wurtzite GaN with In on 33.3% of the cation sites, (0001) film at +1% biaxial strain, one quasi-random Ga32In16N48 cell, single domain | r2SCAN meta-GGA (remark: the same calculation in r2SCAN+rVV10 missed its lab check) | effective d<sub>33</sub> of a film clamped by its substrate, along the film normal 3.44 pm/V
polar orthorhombic (Pca21) Hf0.5Zr0.5O2 with Y on 6.25% of the cation sites and compensating vacancies on 1.56% of the O sites, (111) film at +1% biaxial strain, one quasi-random Hf15Zr15Y2O63 cell, single domain, axis 1 the long one and 3 along the polarization as counted from fluorite | r2SCAN meta-GGA (remark: not checked against measurements) | effective d<sub>33</sub> of a film clamped by its substrate, along the film normal -1.30 pm/V
Hf<sub>0.5</sub>Zr<sub>0.5</sub>O<sub>2</sub>:Ge (Pca2₁, Ge on 6.25% of cation sites), at zero stress, single quasirandom Hf<sub>15</sub>Zr<sub>15</sub>Ge<sub>2</sub>O<sub>64</sub> supercell without domain walls, tensor axes: 1 long axis, 3 along P (P = 0 in fluorite) | DFT-LDA (remark: not checked against measurements) | d<sub>33</sub>,f of a substrate-clamped film along the c axis -4.48 pm/V
polar orthorhombic ZrO<sub>2</sub> (space group 29) with cation-site Yb at 12.5% and compensating O vacancies on 3.12% of the O sublattice, at zero stress, single quasirandom Zr<sub>28</sub>Yb<sub>4</sub>O<sub>62</sub> supercell without domain walls, tensor axes: 1 long axis, 3 along P (P = 0 in fluorite) | DFT-LDA (remark: not checked against measurements; the polar phase is strongly distorted; functionals disagree widely; the atoms moved further after the cell was relaxed, which leaves some stress) | d<sub>33</sub>,f of a substrate-clamped film along the c axis 2.62 pm/V
HfO<sub>2</sub>:Sn (Pca2₁, Sn on 6.25% of cation sites), (001) layer strained biaxially by +2%, random alloy modelled by a single Hf<sub>30</sub>Sn<sub>2</sub>O<sub>64</sub> SQS, no domain walls, long axis as 1 and polarization direction as 3, fluorite taken as the nonpolar reference | r2SCAN meta-GGA (remark: not checked against measurements) | effective d<sub>33</sub> of a film clamped by its substrate, along the film normal -6.66 pm/V
wurtzite-type AlN with yttrium substituted on 33.3% of the cation sites, (0001) layer biaxially strained by 0%, one quasi-random Al<sub>32</sub>Y<sub>16</sub>N<sub>48</sub> structure, one polar domain | DFT (PBEsol) (remark: the same calculation in r2SCAN+rVV10 missed its lab check) | effective d<sub>33</sub> of a film clamped by its substrate, along the film normal 10.75 pm/V
wurtzite-type GaN with scandium substituted on 8.33% of the cation sites, (0001) layer biaxially strained by -3%, one quasi-random Ga<sub>44</sub>Sc<sub>4</sub>N<sub>48</sub> structure, one polar domain | r2SCAN meta-GGA (remark: the same calculation in r2SCAN+rVV10 missed its lab check) | effective d<sub>33</sub> of a film clamped by its substrate, along the film normal 1.07 pm/V
AlN (wurtzite), Mg content 16.7% and Hf content 16.7% of cation sites, (0001) layer biaxially strained by +2%, one quasi-random Al<sub>32</sub>Mg<sub>8</sub>Hf<sub>8</sub>N<sub>48</sub> structure, one polar domain | DFT (PBEsol) (remark: the same calculation in r2SCAN+rVV10 missed its lab check) | effective d<sub>33</sub> of a film clamped by its substrate, along the film normal 21.11 pm/V
wurtzite-type AlN with boron substituted on 4.17% of the cation sites, (0001) layer biaxially strained by -1%, one quasi-random Al<sub>46</sub>B<sub>2</sub>N<sub>48</sub> structure, one polar domain | DFT (PBEsol) (remark: the same calculation in r2SCAN+rVV10 missed its lab check) | effective d<sub>33</sub> of a film clamped by its substrate, along the film normal 3.49 pm/V
polar orthorhombic ZrO<sub>2</sub> (space group 29) with cation-site Sr at 6.25% and compensating O vacancies on 3.12% of the O sublattice, (111) layer strained biaxially by 0%, random alloy modelled by a single Zr<sub>30</sub>Sr<sub>2</sub>O<sub>62</sub> SQS, no domain walls, long axis as 1 and polarization direction as 3, fluorite taken as the nonpolar reference | r2SCAN+rVV10 (remark: not checked against measurements) | effective d<sub>33</sub> of a film clamped by its substrate, along the film normal -3.88 pm/V
ZrO<sub>2</sub>:Ce (Pca2₁, Ce on 6.25% of cation sites), (001) layer strained biaxially by -2%, random alloy modelled by a single Zr<sub>30</sub>Ce<sub>2</sub>O<sub>64</sub> SQS, no domain walls, long axis as 1 and polarization direction as 3, fluorite taken as the nonpolar reference | r2SCAN+rVV10 (remark: not checked against measurements) | effective d<sub>33</sub> of a film clamped by its substrate, along the film normal -2.81 pm/V
polar orthorhombic Hf<sub>0.5</sub>Zr<sub>0.5</sub>O<sub>2</sub> (space group 29) with cation-site Sr at 3.12% and compensating O vacancies on 1.56% of the O sublattice, (001) layer strained biaxially by -1%, random alloy modelled by a single Zr<sub>16</sub>Hf<sub>15</sub>SrO<sub>63</sub> SQS, no domain walls, long axis as 1 and polarization direction as 3, fluorite taken as the nonpolar reference | r2SCAN meta-GGA (remark: not checked against measurements) | effective d<sub>33</sub> of a film clamped by its substrate, along the film normal -2.65 pm/V
wurtzite-type AlN with yttrium substituted on 8.33% of the cation sites, (0001) layer biaxially strained by -1%, one quasi-random Al<sub>44</sub>Y<sub>4</sub>N<sub>48</sub> structure, one polar domain | DFT (PBEsol) (remark: the same calculation in r2SCAN+rVV10 missed its lab check) | effective d<sub>33</sub> of a film clamped by its substrate, along the film normal 4.92 pm/V
wurtzite Al0.67Sc0.33N with B on 8.33% of the cation sites, (0001) film at +3% biaxial strain, one quasi-random Al28Sc16B4N48 cell, single domain | r2SCAN+rVV10 (remark: this method missed its lab check; functionals disagree widely) | effective d<sub>33</sub> of a film clamped by its substrate, along the film normal 23.82 pm/V
polar orthorhombic (Pca21) ZrO2 with Ga on 6.25% of the cation sites and compensating vacancies on 1.56% of the O sites, (111) film at +1% biaxial strain, one quasi-random Zr30Ga2O63 cell, single domain, axis 1 the long one and 3 along the polarization as counted from fluorite | DFT (PBEsol) (remark: not checked against measurements) | effective d<sub>33</sub> of a film clamped by its substrate, along the film normal -0.97 pm/V
polar orthorhombic (Pca21) ZrO2 with Gd on 6.25% of the cation sites and compensating vacancies on 1.56% of the O sites, (001) film at 0% biaxial strain, one quasi-random Zr30Gd2O63 cell, single domain, axis 1 the long one and 3 along the polarization as counted from fluorite | r2SCAN+rVV10 (remark: not checked against measurements) | effective d<sub>33</sub> of a film clamped by its substrate, along the film normal -3.32 pm/V